{"formula": "K₂NaGaAs₂", "sg": "Ibam", "case": "ε_biax = -2% in the (001) plane", "xc": "PBE0@PBE", "calculated VBM–CBM gap [eV]": 2.40}
{"formula": "ScAlN2", "sg": "P4/mmm", "case": "-2% biaxial strain in the (001) plane", "xc": "GW (G0W0 from PBE)", "calculated VBM–CBM gap [eV]": 1.64}